trigonal Ge2Ga2O5 (#164) by LDA => mean electron effective mass 1.01 electron masses
tetragonal FeGa2 (#123) by PBE => density 7.280 g/cm³, mean distance to the nearest neighbour 2.554 Å, lattice constant a 2.722 Å, lattice constant c 6.010 Å, mean distance from the Ga site to its 5 nearest neighbours 2.582 Å